{"compound": "C14 ZrAl2", "space_group": "P63/mmc", "method": "PBE", "density of states within about 0.4 eV of the Fermi level [states/eV per atom]": 0.376}
{"compound": "NbSi₃C₄", "space_group": "R3m, rhombohedral", "system": "neutral niobium antisite on the silicon site (Nb_Si) (site 1 of 3), 32-atom cell", "method": "LAK", "remark": "doubtful: the average over energy may be far from the value at the Fermi level itself, and can even change the other way", "density of states within about 0.4 eV of the Fermi level [states/eV per atom]": 0.260}
{"compound": "Ti₅VO₁₀", "space_group": "Amm2, orthorhombic", "system": "nitrogen substitutional on oxygen (N_O) (site 1 of 6), 10% N", "method": "r²SCAN", "density of states within about 0.4 eV of the Fermi level [states/eV per atom]": 0.338, "spin polarisation near the Fermi level [%]": 44.23, "net spin moment of the cell [μB]": 3.088, "largest spin moment on one atom [μB]": 1.665}
{"compound": "MnFeCo₃Ni₃", "space_group": "P4̄m2, tetragonal", "method": "WC", "density of states within about 0.4 eV of the Fermi level [states/eV per atom]": 1.238, "spin polarisation near the Fermi level [%]": 1.63, "largest spin moment on one atom [μB]": 2.643}
{"compound": "Si₂CGe", "space_group": "P4̄m2, tetragonal", "system": "boron substitutional on carbon (B_C), 25% B", "method": "PBEsol", "density of states within about 0.4 eV of the Fermi level [states/eV per atom]": 0.231}
{"compound": "LaTe₃", "system": "2D form", "method": "WC", "density of states within about 0.4 eV of the Fermi level [states/eV per atom]": 0.278}
{"compound": "LiNiAl2", "space_group": "Fm-3m", "system": "neutral Li vacancy, 32-atom cell", "method": "AM05", "density of states within about 0.4 eV of the Fermi level [states/eV per atom]": 0.276}
{"compound": "NaFeAs", "space_group": "P4/nmm", "system": "neutral Na-on-As antisite, 24-atom cell", "method": "PBEsol", "remark": "doubtful", "density of states within about 0.4 eV of the Fermi level [states/eV per atom]": 0.590, "spin polarisation near the Fermi level [%]": -13.02, "net spin moment of the cell [μB]": 4.462, "largest spin moment on one atom [μB]": 2.104}